Computed values

DFT-r2SCAN predicts that Sc2Zr3C4 [C2/m] has a G of 118 GPa, a Young's modulus (Y) of 284 GPa, a Poisson's ratio (μ) of 0.20, a density of 5.21 g/cm³, a bulk modulus (K) of 157 GPa and an elastic anisotropy index Aᵁ of 0.06. DFT-r2SCAN predicts that TaP3 [Imm2] (remark: metallic, and in good metals electrons carry most of the heat) has a ratio of bulk to shear moduli (K/G) of 1.41, a compressional wave velocity of 6.21 km/s, a transverse wave speed c_T of 3.75 km/s, a Debye velocity of 4.15 km/s, a Debye temperature θ_D of 491 K and a minimum lattice thermal conductivity of 1.2 W/(m K).